First-principles data

Calculations on AgZr$_{2}$ (P4/nmm) with r²SCAN yield a worst-axis resistivity scaling figure of merit ρ$_{0}$ × λ of 18.1 ×10⁻¹⁶ Ω m².

With r²SCAN, we obtain for ZnSrGe (P-6m2) a worst-axis resistivity scaling figure of merit ρ$_{0}$ × λ of 52.8 ×10⁻¹⁶ Ω m².

With r²SCAN, we obtain for Ga$_{2}$AgRh$_{4}$Fe (P4/mmm) a worst-axis resistivity scaling figure of merit ρ$_{0}$ × λ of 18.2 ×10⁻¹⁶ Ω m² and a spin polarisation of the current of 47 %.

Calculations on In$_{8}$Mg$_{3}$Ca$_{3}$ (Immm) with r²SCAN yield a worst-axis resistivity scaling figure of merit ρ$_{0}$ × λ of 30.2 ×10⁻¹⁶ Ω m².

With r²SCAN, we obtain for Ga$_{2}$Pd$_{3}$ (R-3m) a worst-axis resistivity scaling figure of merit ρ$_{0}$ × λ of 24.2 ×10⁻¹⁶ Ω m².

Calculations on Pd$_{2}$Y$_{6}$N (P2$_{1}$/c) with r²SCAN yield a worst-axis resistivity scaling figure of merit ρ$_{0}$ × λ of 36.0 ×10⁻¹⁶ Ω m² and a spin polarisation of the current of -15 %.

Calculations on La5Zn2Bi (I4/mcm) with r²SCAN yield a worst-axis resistivity scaling figure of merit ρ$_{0}$ × λ of 42.0 ×10⁻¹⁶ Ω m² and a spin polarisation of the current of -5 %.

With r²SCAN, we obtain for Pt$_{3}$Rh$_{4}$W$_{2}$ (C2/m) a worst-axis resistivity scaling figure of merit ρ$_{0}$ × λ of 17.4 ×10⁻¹⁶ Ω m².

Calculations on CoNb$_{2}$P (P2$_{1}$/m) with r²SCAN yield a worst-axis resistivity scaling figure of merit ρ$_{0}$ × λ of 24.7 ×10⁻¹⁶ Ω m² and a spin polarisation of the current of 15 %.

With r²SCAN, we obtain for Rh$_{7}$Y$_{3}$P$_{2}$ (Cmmm) a worst-axis resistivity scaling figure of merit ρ$_{0}$ × λ of 26.5 ×10⁻¹⁶ Ω m².

Calculations on Pt$_{3}$LaGe$_{2}$ (C2/m) with r²SCAN yield a worst-axis resistivity scaling figure of merit ρ$_{0}$ × λ of 33.1 ×10⁻¹⁶ Ω m².

Calculations on SnInAg$_{5}$ (C2/c) with r²SCAN yield a worst-axis resistivity scaling figure of merit ρ$_{0}$ × λ of 18.3 ×10⁻¹⁶ Ω m².

Calculations on SnPtSb (P2$_{1}$/c) with r²SCAN yield a worst-axis resistivity scaling figure of merit ρ$_{0}$ × λ of 37.6 ×10⁻¹⁶ Ω m².

With r²SCAN, we obtain for CaMgPd5P2 (P4/mmm) a worst-axis resistivity scaling figure of merit ρ$_{0}$ × λ of 29.8 ×10⁻¹⁶ Ω m².

With r²SCAN, we obtain for Ni$_{9}$GeAs$_{2}$ (P4/mmm) a worst-axis resistivity scaling figure of merit ρ$_{0}$ × λ of 20.8 ×10⁻¹⁶ Ω m².

With r²SCAN, we obtain for InPd$_{12}$Zr$_{3}$ (P4/mmm) a worst-axis resistivity scaling figure of merit ρ$_{0}$ × λ of 66.4 ×10⁻¹⁶ Ω m².